First-principles data

When TaVReS6 (P1) is calculated with r²SCAN+rVV10, the cell volume per atom is 17.9 A^3/atom. We ran DFT-r2SCAN on Co2Ge (Pnma) (remark: the magnetic order is undecided) and found that its largest atom-resolved magnetic moment is 1.21 Bohr magnetons, its magnetisation μ0M is 0.58 T, its absolute value of the spin polarization at EF is 44 % and its lowest energy among non-FM spin configurations, referenced to FM is 3 meV per magnetic atom. When Si3As4 (P-43m) is calculated with r²SCAN+rVV10, the net magnetic moment μ is 0.00 μB per atom. When Hg3In (Pm-3m) is calculated with DFT-r2SCAN, the formation energy from the elements is 0.00 eV atom⁻¹. When Bi7Cu16MnO32 (C2) is calculated with r²SCAN+U, the net magnetic moment μ is 0.00 μB per atom. We ran DFT-r2SCAN on LaPtCuSn2 (P21/m) and found that its net magnetic moment μ is 0.00 μB per atom. We ran DFT-r2SCAN on DyZnSn (P63/mmc) and found that its density ρ is 8.39 g/cm^3, its ΔE vs. competing phases is -65 meV atom⁻¹ and its total DOS at the Fermi energy is 0.15 per eV per atom. We ran PET-MAD, by classical dynamics on Sc5O2 (C2/m) (temperature: 1600) and found that its mean linear thermal expansion coefficient from 300 to 1600 K by molecular dynamics with a universal interatomic potential is 19.6 10⁻⁶/K. We ran RPBE on Mg3ZnTe4(102) surface (I-42m) and found that its adsorption energy of H2O calculated with the RPBE functional is -0.75 eV. We ran DFT-r2SCAN on Bi2Ru2O7 (Fd-3m) and found that its bulk modulus K is 189 GPa. When Pd8Sn2As (P4/mmm) is calculated with DFT-r2SCAN, the shear elastic modulus is 50 GPa and the modulus of elasticity is 135 GPa. When Mg4(CN2)N2 (Pnma) is calculated with DFT-r2SCAN, the cell volume per atom is 11.1 A^3/atom. We ran r²SCAN+U on Na2NiSiO4 (Pc) and found that its density ρ is 3.25 g/cm^3 and its ΔE vs. competing phases is 69 meV atom⁻¹. We ran DFT-r2SCAN on Zr8Sn4CN3(0001) surface (P-3m1) and found that its specific surface energy is 1.81 J/m2. When Hf2Se(0001) surface (P63/mmc) is calculated with r²SCAN+rVV10, the specific surface energy is 1.52 J/m2. We ran DFT-HSE06 on MgSO4 (Pnma) and found that its calculated smallest valence-to-conduction band separation at the same k-point is 7.95 eV. When Cd8Zn3RhTe12 (P1) is calculated with r²SCAN+rVV10, the density ρ is 5.86 g/cm^3, the ΔE vs. competing phases is 82 meV atom⁻¹ and the E_coh is 2.58 eV atom⁻¹. When AlGeO3 (P-31m) is calculated with evGW0 from r²SCAN, the minimum direct band gap (evGW0) is 6.55 eV. We ran r²SCANh on Zn4ThTi5O16 (Cm) and found that its net magnetic moment μ is 0.00 μB per atom. When the (010) surface of La17MnSn6O36 (P1) is calculated with DFT-r2SCAN (remark: perhaps lowered by a distortion), the specific surface energy is 0.72 J/m2. We ran r²SCAN+rVV10 on Li5Ba2Cd12 (R-3m) and found that its elongation ratio of the Wulff shape is 1, its Wulff shape flatness is 1.02, its dominant facet family's share of the equilibrium crystal shape (ECS) area is 21 %, its area-averaged γ of the equilibrium crystal shape (ECS) is 0.77 J/m2, its formation energy E_f of 5 nm NPs is -0.124 eV atom⁻¹ and its sphericity Ψ of the equilibrium particle shape is 0.98. When the (110) surface of CrZrSbO6 (P42nm) is calculated with r²SCAN+U, the specific surface energy is 1.28 J/m2. We ran RPBE on Lu2Ir3Si5 (Ibam) and found that its RPBE-calculated oxygen adsorption energy ΔE_O* is -1.444 eV. We ran DFT-r2SCAN on Ba8Bi15TaO48 (P312) and found that its net magnetic moment μ is 0.00 μB per atom. We ran r²SCAN+D4 on anti-CdI2-type Ti2O and found that its formation energy from the elements is -2.01 eV atom⁻¹. When Mg5SeS4 (I4/mmm) is calculated with DD-RSH-CAM with spin-orbit coupling, the calculated bandgap energy is 4.04 eV. When chalcopyrite CuBSe2 (I-42d) (no spin) is calculated with r²SCAN+rVV10, the density ρ is 5.77 g/cm^3 and the E_coh is 4.15 eV atom⁻¹. When Bi31FeO32Se16 (P4mm) is calculated with DFT-r2SCAN (remark: the magnetic order is undecided), the net magnetic moment μ is 0.06 μB per atom. We ran the study of adsorption in HSE06 (starting from r²SCAN's structures) on the (10-14) surface of RbCd4As3 (R-3m) (remark: at this coverage) and found that its DFT-HSE06 adsorption energy of atomic hydrogen is 0.514 eV and its HSE06 adsorption energy difference E_ads(H) − E_ads(CO) is 0.57 eV. When WNiP8 (P-31c) is calculated with DFT-r2SCAN, the cell volume per atom is 14.7 A^3/atom. When cubic SrF2 (Fm-3m) is calculated with r²SCAN+U+rVV10, the density ρ is 4.36 g/cm^3. As measured, it has a density of 4.24 g/cm³ (theoretical full density). We ran HSE06 with spin-orbit coupling where it matters, averaged at 300 K, over all directions on SrCuSeF (P4/nmm) and found that its average effective mass of holes with the HSE06 hybrid functional is 0.95 m_e.